At the BEEF-vdW level, La2Sc4Sb2S (space group Cm, no. 8) (lattice parameters set to La2Sc4As2S values) shows a density of states within about 0.2 eV of the Fermi level of 0.988 states/eV per atom.
According to HSE06, SrPtGa2Pb (space group I4mm, no. 107) (under 10 GPa pressure) has a density of states within about 0.2 eV of the Fermi level of 0.285 states/eV per atom.